crystal	symmetry	theory	result
Ti6CO2 (0001) surface	P-31m	r²SCAN	surface energy 1.99 J/m²
Pr2CoGa4Si2	I4/mmm	r²SCAN	formation enthalpy -0.50 eV/atom
K2TiSi3O9	P63/m	DD-r2SCANH	calculated bandgap energy 7.14 eV
Zr3Zn (112) surface	I4/mmm	r²SCAN	surface energy 1.68 J/m²
LaScS3	Pnma	HSE06	cell volume per atom 22.7 A^3/atom
ZrPt2Si2	I4/mmm	r²SCAN	crystal density 11.13 g/cm³; ΔE vs. competing phases 138 meV/atom; atomization energy per atom 6.16 eV/atom; density of states at the Fermi level 0.64 per eV per atom
Tl2(IO3)3	P-1	r²SCAN	bulk modulus B 30 GPa
Cs2CaH4	I4/mmm	HSE06	calculated bandgap energy 4.07 eV